Crystal; Space group; Case; Method; Result
GaAl3As4; P3m1; neutral As vacancy (site 4 of 8), 64-atom cell; r2SCAN+D3(BJ)-ATM; maximum site-projected spin moment 0.093 μ_B
tetragonal BaZnSe2; P4_2/m, #84; -; LDA; E_f -1.24 eV/atom